We ran MACE-MPA-0+D3(BJ) (machine-learned potential) on Ca₃BPO₃ (space group P6₃/mmc, No. 194) and found that its elastic stiffness constant C44 is 29.33 GPa, its Voigt-Reuss-Hill Poisson ratio ν_VRH is 0.226, its longitudinal acoustic velocity (polycrystalline average) is 6.646 km/s, its polycrystalline transverse sound velocity is 3.953 km/s and its Debye characteristic temperature from elastic data is 519.5 K. When HfSeH₂ (space group R3m, No. 160) is calculated with PBEsol0, the theoretical lowest direct bandgap is 1.826 eV. When HgCd₃S₂Se₂ (space group R3m, No. 160) (under biaxial strain of +3% in the (101̄0) plane) is calculated with r2SCAN (remark: without LO-TO splitting), the highest Γ-point phonon frequency is 272 cm⁻¹. We ran MACE-MPA-0+D3(BJ) (machine-learned potential) on K4NiP2S8 (space group P-1) (remark: without LO-TO splitting) and found that its highest Γ-point phonon frequency is 569 cm⁻¹. We ran r2SCAN on CdZn₅Te₅Se (space group Cm, No. 8) and found that its theoretical band-gap energy is 1.2 eV. When PbSnGe₃Si₃ (space group Pm, No. 6) ((001) in-plane biaxial strain of +2%, no out-of-plane cell relaxation) is calculated with PET-OMAD-S (machine-learned potential) (remark: without LO-TO splitting), the highest Γ-point phonon frequency is 361 cm⁻¹. We ran HISS on CrReB₂ (space group Amm2, No. 38) and found that its lowest q = 0 optical phonon frequency ν_opt (minus sign if imaginary) is 188.8 cm⁻¹. We ran HSE06 on CdZnMg₂S₄ (space group I4̄, No. 82) and found that its theoretical band-gap energy is 3.5 eV. We ran optB88-vdW on ordered Cs₀.₄Li₀.₆I (space group C2/m, No. 12) and found that its hole conductivity effective mass (directional harmonic mean) is 0.897 m_e. We ran MS2 on PbHgAg₂S₂Se₂ (space group Fmm2, No. 42) and found that its DOS within ~0.2 eV of EF is 0.127 states/eV per atom. We ran PBEsol on Cu₃TlO₂ (space group P2, No. 3) and found that its formation enthalpy is -0.4 eV per atom. We ran RPA@r²SCAN on nickel monoaluminide (space group P2₁3, No. 198) and found that its formation enthalpy is -0.6 eV per atom. Experimentally, NiAl (CsCl type, Pm-3m) has a formation enthalpy of -28.3 kcal/mol, or -0.614 eV/atom (298 K).